Computed values

V_O with added S near the a-SiO$_{2}$/a-InGaZnO$_{4}$ interface, 0.8 Å deep in a-InGaZnO$_{4}$, measured from interface 1; HISS (remark: one site in one model; a metastable level in HSE06; includes a wider rearrangement of the stack; an unsure charge correction; the same calculation in HSE06 missed its lab check); E$_{t}$ − E$_{v}$ (+4/+3), a-InGaZnO$_{4}$: 2.30 eV
an O vacancy with 2 N in place of 2 O beside it near the interface of amorphous Al2O3 on amorphous InGaZnO4, 0.7 Å into the amorphous InGaZnO4 from interface 2; hybrid DFT (HSE06) (remark: one site in one model; a metastable level; the glass itself may hold the carrier; the defect moves or rebonds away from this site; includes a wider rearrangement of the stack; this method missed its lab check); E$_{t}$ − E$_{v}$ (+2/+1), a-InGaZnO$_{4}$: 1.77 eV; E$_{t}$ − E$_{v}$ (+1/0), a-InGaZnO$_{4}$: 1.97 eV